Simulation summary

amorphous InGaZnO4 (cooled at 3 K/ps), O atom (bonded to 2 In and 1 Ga; 2.87 Å from the defect) at an O vacancy (charge +2; the missing O was bonded to 2 Ga and 2 Zn; nearest metals Ga at 2.1 Å, Zn at 2.2 Å, Zn at 2.3 Å, Ga at 2.3 Å and In at 3.4 Å) by HSE06 on r²SCAN geometries (remark: such values missed their lab check; a learned potential made the glass) => ¹⁷O quadrupolar coupling constant C_Q 4.85 MHz